{"compound": "TaMoAs₂ (tantalum molybdenum arsenide)", "space_group": "P-3m1", "system": "(10-10) surface, 8.6 Å film", "method": "PBEsol", "surface energy [J/m2]": 1.67}
{"compound": "HgZn₂Se₂Te(11-20) slab", "space_group": "P3m1", "system": "6.3 Å film", "method": "PBEsol", "calculated smallest direct gap [eV]": 1.320}
{"compound": "BaSrPbF₆ (barium strontium lead fluoride)", "space_group": "Imm2", "method": "r²SCAN", "volume [Å³/atom]": 17.7}
{"compound": "CsRbNa₂Se₂ (cesium rubidium sodium selenide)", "space_group": "P4mm", "system": "V_Rb⁰, 24-atom cell, from the pure elements", "method": "PET-OMat-S (machine-learned potential)", "formation energy [eV]": 1.90}